First-principles data

When Rb2HI (space group P4/mmm) (at 1 GPa) is calculated with PBEsol, the hole mass (harmonic mean over directions) is 0.785 m_e.
When lithium lead iodide (space group Pm-3m) is calculated with LDA, the hole mass (harmonic mean over directions) is 0.088 m_e, the shear modulus (Hill average) is 6.67 GPa, the Young's modulus (Hill average) is 18.02 GPa, the elastic constant C11 is 51.37 GPa and the elastic constant C12 is 4.58 GPa.
When Rb2Ni3S4 (space group Fmmm) is calculated with LAK (remark: doubtful), the hole mass (harmonic mean over directions) is 1.865 m_e.
We ran PBE on rock salt magnesia (uniaxial strain ∥ [111]: -1.5%) and found that its hole mass (harmonic mean over directions) is 0.854 m_e, its energy relative to the unstrained cell is 2.276 meV/atom and its uniaxial stress, positive in tension is -4.858 GPa.
We ran PBEsol on InGaAlN3 (space group Cc) (remark: doubtful) and found that its hole mass (harmonic mean over directions) is 0.415 m_e.
We ran r2SCAN on La4N3F3 (space group P2/m) (-4.5% biaxial strain in the (001) plane, other dimensions held) and found that its hole mass (harmonic mean over directions) is 1.017 m_e, its energy relative to the unstrained cell is 49.48 meV/atom and its mean in-plane stress, positive in tension is -11.03 GPa.
We ran r2SCAN on cadmium sulphide (space group P3m1) ((0001)-plane biaxial strain: -3%) and found that its hole mass (harmonic mean over directions) is 0.389 m_e, its energy relative to the unstrained cell is 14.99 meV/atom and its mean in-plane stress, positive in tension is -3.005 GPa. In experiments on unstrained CdS (P63mc), the hole mass is 0.8 m_e (density-of-states).
We ran GLLB-SC on InGa5N6 (space group R3) (+0.8% biaxial strain in the (11-20) plane) and found that its hole mass (harmonic mean over directions) is 0.373 m_e.